Compound	Symmetry	Case	Theory	Remark	Computed VBM–CBM gap [eV]	measured
BaTiF6	Cmme	on the lattice of BaZrF6	r2SCAN	-	4.40	-
ZnAg<sub>6</sub>Al	P-6m2	-	LDA	-	0.00	-
PtTe	R3m	-	rSCAN	-	0.00	PtTe (orthorhombic): band gap = 0 eV (a metal, no gap)
SrSe<sub>2</sub>	C2/c	-	vdW-DF3-opt2	-	0.39	-
Zn<sub>6</sub>HfO<sub>8</sub>	Fm-3m	-	r2SCAN	-	1.85	-
Sr<sub>2</sub>ZnSe<sub>2</sub>F<sub>2</sub>	P-4m2	-	HSE06	-	3.10	-
ScCoSi	P4/nmm	-	PBEsol+DMFT	-	0.00	-
Zr<sub>5</sub>TiN<sub>6</sub>	P-3m1	-	HISS	-	0.00	-
CsKLi<sub>2</sub>Cl<sub>4</sub>	Cmmm	-	HISS+SOC	-	6.06	-
GaSb<sub>3</sub>Se<sub>4</sub>Te<sub>2</sub>	R3m	+1.6% equibiaxial strain in (0001), other strain components zero	rev-vdW-DF2	doubtful: the gap is so narrow that the bands may be crossed or inverted	0.03	-
CsClF2	R-3m	-	r²SCAN+D4	-	4.12	-
Cu<sub>4</sub>Si	I4/m	uniaxial [001] strain of +2.25%	LDA	-	0.00	-